crystal  space group  theory  result
VRu3  P63/mmc  DFT (r2SCAN)  CIE 1976 lightness 86; CIELAB a* -1; b* (CIELAB color) -3; C*ab 3
KTlO  C2/m, #12  DFT (r2SCAN)  shear elastic modulus 13.7 GPa; E-modulus 34.8 GPa; Poisson's coefficient ν 0.27; density ρ 6.12 g cm⁻³; hydrostatic bulk modulus 24.0 GPa; elastic anisotropy index Aᵁ 0.86
EuGa2(SeO3)4  P2/m, #10  DFT (r2SCAN)  density-of-states mass of conduction electrons 0.43 m₀; 300 K effective density of conduction-band states NC 7e+18 cm^-3; E(next same-spin CB) − E(lowest CB) 0.43 eV; energy distance to the bottom of the conduction band of opposite spin 0.09 eV; effective mass of a hole (m*h) 40 m₀; m*_DOS,h 14 m₀
Na2PdS2  Cmc21, #36  DFT (r2SCAN)  11 component of the elastic stiffness tensor in Voigt notation 127 GPa; 12 component of the elastic stiffness tensor in Voigt notation 26.5 GPa; 13 component of the elastic stiffness tensor in Voigt notation 25.1 GPa; 22 component of the elastic stiffness tensor in Voigt notation 55.9 GPa; 23 component of the elastic stiffness tensor in Voigt notation 34.7 GPa; 33 component of the elastic stiffness tensor in Voigt notation 52.8 GPa